Calculated properties

A (100)-oriented surface of Sc$_{5}$SbSe$_{5}$ (#12) (slab thickness = 11.5 Å) was studied in LDA, where its work function Φ equals 4.08 eV.
V$_{\mathrm{Rb}}^{0}$ in NbRb$_{3}$SeTe$_{3}$ (#160) (32-atom supercell, referenced to the pure elements) was studied in PBEsol, where its formation energy E$_{f}$ equals 2.90 eV.
Within HSE06, Fe$_{\mathrm{Al}}$ in AlWO$_{4}$ (#12) (substituted fraction x = 1/8) is found to have a net magnetic moment of the simulation cell (spin only) of 3 μB and a maximum site-projected spin moment of 2.978 μB.
Nb$_{4}$B$_{7}$C (#187) was studied in PET-OMAD-S (machine-learned potential), where its average volume per atom equals 9.5 Å³/atom.
Within PBEsol, a neutral Mn vacancy defect (Vac_{Mn}) in MnWO4 (Cmcm, No. 63) (cell size N_atoms = 36) (remark: not the ground state) is found to have a net magnetic moment of the simulation cell (spin only) of 23 μB and a maximum site-projected spin moment of 3.914 μB.
V$_{\mathrm{Mg}}^{0}$ (next to 8 Ca and 6 Mg) in AlMg$_{2}$Ca$_{3}$ (#10) (48-atom supercell, referenced to the pure elements) was studied in rev-vdW-DF2 (remark: doubtful: it includes the strain energy of another functional's geometry), where its formation energy E$_{f}$ equals 0.91 eV.
A neutral Ga-on-La antisite in SrLaGa2 (P-1) (32-atom cell) was studied in vdW-DF-cx, where its density of electronic states g(E) within roughly 0.4 eV on either side of the Fermi level equals 0.768 states/eV per atom.
Tl$_{\mathrm{Hg}}$ in ZnHgMgSe$_{3}$ (#156) (substituted fraction x = 1/4) was studied in r2SCAN, where its ΔE$_{sub}$ equals 0.50 eV.
Within PBEsol, As$_{\mathrm{Si}}$ (6-fold site) in TaTiSi (#157) (substituted fraction x = 1/9) (remark: doubtful: the average over energy may be far from the value at the Fermi level itself, and can even change the other way) is found to have a density of electronic states g(E) within roughly 0.4 eV on either side of the Fermi level of 0.818 states/eV per atom.
A sheet of Mg2SeI2 was studied in vdW-DF3-opt1, where its E$_{vac}$ − E$_{CBM}$ equals 3.74 eV.
Within rev-vdW-DF2, the (110) surface of Nb4VIr5 (P4/mmm) (4.0 Å film) is found to have a theoretical VBM–CBM gap of 0.00 eV.
Cu$_{2}$AgNi (#123) was studied in PBEsol, where its density of electronic states g(E) within roughly 0.4 eV on either side of the Fermi level equals 0.705 states/eV per atom.
Within HSE06, Sn$_{3}$Sr$_{2}$O$_{8}$ (#12) is found to have a ΔH$_{f}$ of -2.14 eV/atom.
Co2Ni2Cu (P-3m1) was studied in PBEsol, where its lowest Γ-point phonon frequency excluding acoustic modes (imaginary reported as negative) equals 90.28 cm⁻¹.
Within HSE06, the (110) surface of half-Heusler TiNiGe (F-43m) (7.9 Å film) is found to have an ionization potential (IP) of 4.28 eV.
Within PBEsol, Au$_{\mathrm{Pt}}$ (site 3 of 4) in Zn$_{2}$Pt$_{9}$Hf (#123) (substituted fraction x = 1/18) is found to have a density of electronic states g(E) within roughly 0.4 eV on either side of the Fermi level of 0.640 states/eV per atom.
PtPd4Bi (C2/m) was studied in PET-MAD-S 1.6 (machine-learned potential), where its lowest Γ-point phonon frequency excluding acoustic modes (imaginary reported as negative) equals 61.95 cm⁻¹.
As$_{\mathrm{Te}}$ (site 2 of 2) in ordered ZnSe$_{0.5}$Te$_{0.5}$ (#25) (16.7% As doping) was studied in HSE06, where its theoretical largest spacing between adjacent energy levels near the Fermi level equals 1.266 eV and its theoretical energy of the lowest unoccupied state relative to the highest occupied state equals 0.000 eV. Measurements on undoped ZnSe0.5Te0.5 (alloy, F-43m) find a band gap of 2.12 eV.
Within r2SCAN, Cu$_{\mathrm{Ge}}$ (4-fold site) in Ge$_{3}$N$_{4}$ (#141) (substituted fraction x = 1/12) is found to have a unit cell dimension a of 5.831 Å, a c lattice constant of 8.245 Å, a ⟨d$_{NN}$⟩ (dopant site, 4-fold coordination) of 1.952 Å and an atomic volume change ΔΩ/Ω$_{0}$ of 0.810 %.
Within PBEsol+DMFT, KMnCl3 (P4/mbm) (remark: not the ground state) is found to have a max. long-lived d moment (PM state) of 4.859 μB and a highest instantaneous on-site magnetic moment of the d electrons of 4.873 μB.
Within HSE06, VCr2Mn (I4/mmm) is found to have a theoretical VBM–CBM gap of 0.00 eV.
Within HSE06, Ga$_{2}$MgGeN$_{4}$ (#38) is found to have a median optical transition energy E$_{med}$ of 8.788 eV.
Within r2SCAN, a neutral O interstitial in HfTa3C4 (Cmmm) (32-atom cell) is found to have a max. displacement of host atoms of 0.387 Å.
A neutral C interstitial in Nb10Si6C (P-31m) (34-atom cell) was studied in r2SCAN, where its max. displacement of host atoms equals 0.130 Å.
The (0001) surface of WCuAl (P3112) (4.2 Å film) was studied in r2SCAN, where its work function Φ equals 4.61 eV.
Ga$_{3}$Co$_{7}$ (#12) was studied in r2SCAN, where its unit cell dimension a equals 12.12 Å, its cell length b equals 4.018 Å, its c lattice constant equals 4.939 Å, its crystal density equals 8.932 g cm⁻³, its mean NN distance equals 2.432 Å and its angle β between the conventional lattice vectors a and c equals 106.0 °.
V$_{\mathrm{Se}}^{0}$ (next to 3 Cd and 1 Pb) in Cd$_{3}$PbSe$_{3}$Te (#25) (32-atom supercell) was studied in HSE06, where its theoretical largest spacing between adjacent energy levels near the Fermi level equals 1.536 eV and its theoretical energy of the lowest unoccupied state relative to the highest occupied state equals 1.536 eV.
mitrofanovite Pt$_{3}$Te$_{4}$ was studied in LDA, where its density of electronic states g(E) within roughly 0.4 eV on either side of the Fermi level equals 0.339 states/eV per atom.
A (010)-oriented surface of Ti$_{2}$Se$_{3}$ (#11) (slab thickness = 5.3 Å) was studied in PBEsol, where its work function Φ equals 4.83 eV.
Within PBEsol, ZnCu$_{2}$SiS$_{3}$Se (#40) is found to have a theoretical VBM–CBM gap of 0.83 eV.
The Sn_{Al} defect in a sheet of aluminium chloride (AlCl3) (1-in-8 replacement) was studied in HSE06, where its theoretical largest spacing between adjacent energy levels near the Fermi level equals 3.326 eV, its theoretical energy of the lowest unoccupied state relative to the highest occupied state equals 1.087 eV, its net magnetic moment of the simulation cell (spin only) equals 1 μB and its maximum site-projected spin moment equals 0.373 μB.
A free-standing 2D crystal of InScTe$_{3}$ (#36) (1L) was studied in LDA, where its harmonic mean of the directional hole effective masses equals 0.215 m0.